Simulation summary

Within r2SCAN, Ta2Nb4O15 (space group Cm, no. 8) (remark: doubtful) is found to have a mean electron mass of 1.31 m_e. A (10-10) slab of Al2Cu (space group P-3m1, no. 164) (9.8 Å film) was studied in PBE, where its work function equals 4.15 eV. When MgO (rocksalt, Fm-3m) is measured, the electron affinity is 0.85 eV (300 K). Within PBE, a (11-20) slab of B4 magnesia (8.3 Å film) is found to have an electron affinity of 2.57 eV. GaAlBi2 (space group P3m1, no. 156) was studied in PBEsol, where its lowest optical phonon at the zone centre (negative if imaginary) equals 25.93 cm⁻¹. GeBiSbTe4 (space group R3m, no. 160) was studied in LDA, where its mean electron mass equals 0.09 m_e. A (1 0 0) slab of Ca2Au2Pb (space group P4/mbm, no. 127) (4.0 Å film) was studied in revPBE (remark: doubtful: it includes the strain energy of another functional's geometry), where its surface energy equals 0.62 J/m2. Within PBEsol, ScInN2 (space group R-3m, no. 166) is found to have a bulk modulus of 201 GPa. As measured, Al2O3 (phase not stated) has a band gap of 9.0 eV (approximate). Al2O3 (aluminum oxide) (space group R3m, no. 160) was studied in HSE06@PBE, where its theoretical widest gap near the Fermi level equals 5.711 eV and its theoretical gap between filled and empty levels equals 5.711 eV. Within PBEsol, the (001) surface of InScAl2O6 (space group P21/c) (10.3 Å film) is found to have an electron affinity of 5.26 eV. Si3C2 (space group R-3m, no. 166) was studied in PBE, where its density of states within about 0.4 eV of the Fermi level equals 0.151 states/eV per atom. A neutral Sc vacancy defect (Vac_Sc) in Sc2InGaN4 (space group R-3m, no. 166) (32-atom cell) was studied in r2SCAN, where its largest spin moment on one atom equals 0.439 μB. A (0 1 0) slab of mohite (dicopper tin trisulfide) (5.7 Å film) was studied in r2SCAN+rVV10, where its electron affinity equals 4.96 eV.